Crystal; Space group; Method; Result
PuMgN2; C2/m; r2SCAN meta-GGA; abs(m_spin) on Pu (SOC) 3.39 μB
Pd3CeRb2S6; Fmmm; r2SCAN + SOC; r2SCAN Eg w/ SOC 0.83 eV
SnGe; F-43m; r2SCAN meta-GGA; Sn–Ge nearest-neighbor distance 2.65 Å
SrLaAsS; R3m; r2SCAN+rVV10; "effective mass of conduction electrons within the a–b plane 0.38 m_e; electron effective mass along [001] 0.36 m_e"
Bi2MgSe4; R-3m; r2SCAN+rVV10; "∂Eg/∂p -121 meV/GPa; theoretical band-gap deformation potential dE_g/d ln V 4.21 eV; theoretical dE_g^dir/d ln V 4.21 eV; hydrostatic bulk modulus 34.9 GPa"
Li2BiIO6; R-3; r2SCAN meta-GGA; "E_above_hull 13 meV atom⁻¹; cohesive energy per atom 3.59 eV/atom; crystal density 6.10 g cm⁻³; spin-orbit-corrected formation energy per atom -1.148 eV/atom"
BeAg2SiS4; I-4; r2SCAN meta-GGA; "effective mass of conduction electrons within the a–b plane 0.27 m_e; electron effective mass along [001] 0.29 m_e"
PtTlH2Cl8; C2/m; r2SCAN+rVV10; "hydrogen 1s band centre (filled states only, valence band top at zero) -6.13 eV; 3p orbital population per Cl atom (occupied states) 5.3; chlorine 3p band centre (filled states only, valence band top at zero) -2.86 eV"
CuRbTeSe3; P21/m; r2SCAN+rVV10; "modulus of the copper nuclear quadrupole coupling e²Qq/h 12.1 MHz; position of the highest-frequency peak in the copper NQR spectrum 6.27 MHz; principal EFG component Vzz at the Te site -9.77 ×10²¹ V/m²; EFG asymmetry parameter η at the Te site 0.74"
Mg3Ba4H14; P-62m; r2SCAN meta-GGA; average electron effective mass 0.91 m_e
FePtAu2; P4mm; r2SCAN meta-GGA; "principal EFG component Vzz at the Fe site 4.63 ×10²¹ V/m²; EFG asymmetry parameter η at the Fe site 0.00"
Zn2MoHf2; Cmmm; r2SCAN meta-GGA; "elastic constant C11 203 GPa; elastic constant C12 112 GPa; elastic constant C13 117 GPa; elastic constant C22 177 GPa; elastic constant C23 81.3 GPa; elastic constant C33 178 GPa"
ZnNa4O3; Cc; r2SCAN + SOC; "VB spin splitting 0.00 meV; conduction-band spin splitting 0.00 meV"
Mg4RbAsP2; P4/mmm; r2SCAN+rVV10 shifted to the HSE06 gap; "ordinary-ray index of refraction at a wavelength of 589 nm 2.82; refractive index along the c axis at 589 nm 2.77"
CuLiF2; R-3m; r2SCAN meta-GGA; average volume per atom 10.4 Å³ per atom
Ag2SbBr6; Pnnm; r2SCAN+rVV10; "Fermi-level DOS projected onto Ag 4d orbitals (per eV per Ag atom) 0.71; Fermi-level DOS projected onto Sb 5s orbitals (per eV per Sb atom) 0.80; Fermi-level DOS projected onto Sb 5p orbitals (per eV per Sb atom) 0.022; Fermi-level DOS projected onto Br 4p orbitals (per eV per Br atom) 0.81"
Mg3Cs2SiAs4; C222; r2SCAN+rVV10; "mean Bader charge on cesium atoms 0.77 e; mean Bader charge on magnesium atoms 1.59 e; mean Bader charge on silicon atoms 0.82 e; mean Bader charge on arsenic atoms -1.78 e"
LiCuHfSe3; P21/m; r2SCAN meta-GGA; enthalpy of formation -1.19 eV/atom
AlIrCa2; R3m; r2SCAN+rVV10; "free-carrier plasma frequency 3.85 eV; rms electron group velocity at EF 5.18 ×10⁵ m/s; ρλ 18.4 ×10⁻¹⁶ Ω m²; minimum plasma frequency 3.82 eV; largest intraband plasma frequency 3.86 eV; ρλ product along the best axis 17.3 ×10⁻¹⁶ Ω m²"
InNaK2Br4; P2/m; r2SCAN+rVV10; "3p orbital population per K atom (occupied states) 6.0; potassium 3p band centre (filled states only, valence band top at zero) -13.17 eV; 5s orbital population per In atom (occupied states) 1.9; indium 5s band centre (filled states only, valence band top at zero) -2.28 eV; 5p orbital population per In atom (occupied states) 0.9; 4p orbital population per Br atom (occupied states) 5.6"
Sr3Ca2P3O12F; P1; r2SCAN meta-GGA; average volume per atom 13.5 Å³ per atom
K3RbSb2O5; Cm; r2SCAN meta-GGA; "E_above_hull 16 meV atom⁻¹; cohesive energy per atom 3.71 eV/atom; crystal density 3.63 g cm⁻³; spin-orbit-corrected formation energy per atom -1.651 eV/atom"
Cr2NiRbO8; P-3; r2SCAN+U shifted to the HSE06 gap; "n∞ 2.20; high-frequency dielectric constant 4.86; index of refraction at 589 nm 2.51; optical birefringence (λ → ∞) 0.205; birefringence Δn at 589 nm 0.549; direct absorption onset at α = 1 μm⁻¹ 2.03 eV"
VTaTi2C4; P2/m; r2SCAN meta-GGA; enthalpy of formation -0.82 eV/atom
GeH3Cl; Cmc21; HSE06 hybrid DFT; theoretical bandgap energy 5.97 eV
Ca5Sr6Ba; Immm; r2SCAN meta-GGA; average volume per atom 51.6 Å³ per atom
Ga2AuIr2MnTi2; Pmm2; r2SCAN meta-GGA; resistivity–mean free path product along the worst axis 91.2 ×10⁻¹⁶ Ω m²
CdP4O11; P-1; r2SCAN meta-GGA; "elastic constant C45 -0.6 GPa; elastic constant C46 0.4 GPa; elastic constant C56 2.4 GPa"
lanthanum aluminum germanide; P-6m2; r2SCAN meta-GGA; resistivity–mean free path product along the worst axis 54.2 ×10⁻¹⁶ Ω m²
La3Cu2Ga9; Immm; r2SCAN meta-GGA; resistivity–mean free path product along the worst axis 24.0 ×10⁻¹⁶ Ω m²
MgKRbCl4; I4mm; r2SCAN+rVV10; "mean Bader basin volume V_Bader of Rb 27.4 Å^3; mean Bader basin volume V_Bader of K 22.4 Å^3; mean Bader basin volume V_Bader of Mg 5.3 Å^3; mean Bader basin volume V_Bader of Cl 33.1 Å^3"
C32H32N6O2; P-1; r2SCAN+rVV10 shifted to the HSE06 gap; "n∞ 1.75; high-frequency dielectric constant 3.07; index of refraction at 589 nm 1.80; optical birefringence (λ → ∞) 0.159; birefringence Δn at 589 nm 0.176; constringence 23"